Simulation summary

Task: estimate the DFT (r2SCAN) result for In8Te12S3 (C2/c).
Answer: r²SCAN bandgap excluding SOC 1.31 eV

Task: estimate the r²SCAN+rVV10 result for C13H11FO4 (P-1).
Answer: elastic constant C45 0.5 GPa, elastic constant C46 -2.6 GPa and elastic constant C56 0.8 GPa

Task: estimate the DFT (r2SCAN) result for HfPt6Sb (P4/mmm).
Answer: Fermi-level DOS including spin-orbit effects 0.43 per eV per atom

Task: estimate the DFT (r2SCAN) result for Na5Tl2O5 (C2/m).
Answer: formation energy from the elements -1.21 eV per atom

Q: What does DFT (r2SCAN) give for the 119Sn Mössbauer spectrum of Sr2In2Sn (C2/m)?
A: The isomer shift (IS) at the Sn site relative to CaSnO3 or SnO2 is 1.91 mm/s, the tin quadrupole splitting Δ is 0.58 mm/s, the Vzz(Sn) is -6.46 ×10²¹ V/m² and the η of the EFG at Sn is 0.68.

Q: What does hybrid DFT (HSE06) give for C4H7N5O (P-1)?
A: The computed smallest valence-to-conduction band separation at the same k-point is 4.18 eV and the computed Eg^SOC is 3.85 eV.

Task: estimate the DFT (r2SCAN) result for LiPdAl2 (Fm-3m).
Answer: elastic constant C11 152 GPa, elastic constant C12 96.6 GPa and elastic constant C44 105 GPa

Task: estimate the DFT (r2SCAN) result for Mg2Zn17 (R-3m).
Answer: CIELAB lightness 91, CIE 1976 a* coordinate 0.00, CIELAB b* -1 and chroma (C*ab) 1